When HfCo2NiSi4 (Pm) is calculated with PBE, the mean distance from the Ni site to its 13 nearest neighbours is 2.791 Å.